{"compound": "rubidium hexaiodoplatinate", "space_group": "No. 225", "method": "r²SCAN+rVV10 and r²SCAN", "ν of the strongest IR band [1/cm]": 50, "maximum IR mode intensity [km/mol]": 157, "total intensity of the IR-active modes [km/mol]": 244, "ωLO,max [1/cm]": 184}
{"compound": "P2TeS6", "space_group": "No. 146", "method": "HSE06", "high-frequency dielectric constant": 7.47, "refraction index": 2.73, "Δn": 0.720, "reflectivity below the band gap": 0.216, "electronic polarisability [Å³ per formula unit]": 34.7}
{"compound": "SrAg2Te2", "space_group": "P-3m1", "system": "holes", "method": "HSE06 + spin-orbit coupling", "thermopower S with 1e+18 carriers/cm³ at 300 K [μV K⁻¹]": 372, "thermopower S with 1e+19 carriers/cm³ at 300 K [μV K⁻¹]": 203, "thermopower S with 1e+20 carriers/cm³ at 300 K [μV K⁻¹]": 102, "thermopower S with 1e+21 carriers/cm³ at 300 K [μV K⁻¹]": 27}
{"compound": "C18H14MnN8O4", "space_group": "No. 2", "method": "r²SCAN+rVV10", "remark": "without LO-TO splitting", "highest optical phonon frequency at Γ [1/cm]": 3512}
{"compound": "BaYCuTe3", "space_group": "No. 63", "method": "r²SCAN and r²SCAN+rVV10", "ωLO,max [1/cm]": 200}
{"compound": "InAlSeS2", "space_group": "No. 36", "system": "mobile holes (h⁺)", "method": "HSE06 + spin-orbit coupling", "thermopower S with 1e+18 carriers/cm³ at 600 K [μV K⁻¹]": 707, "thermopower S with 1e+19 carriers/cm³ at 600 K [μV K⁻¹]": 509, "thermopower S with 1e+20 carriers/cm³ at 600 K [μV K⁻¹]": 314, "thermopower S with 1e+21 carriers/cm³ at 600 K [μV K⁻¹]": 138}
{"compound": "HfAuGa", "space_group": "No. 187", "method": "r2SCAN", "Fermi-level DOS including spin-orbit effects [per eV per atom]": 0.29}
{"compound": "Zr2IrSi2", "space_group": "No. 127", "method": "PBEsol + spin-orbit coupling", "electron-phonon interaction constant λel-ph": 0.36, "share of the total EPC constant due to the three lowest-frequency phonon branches [%]": 25, "Tc [K]": 0.15, "anisotropic superconducting transition temperature [K]": 0.21, "McMillan superconducting critical temperature [K]": 0.17, "superconducting transition temperature from the Allen–Dynes formula [K]": 0.17}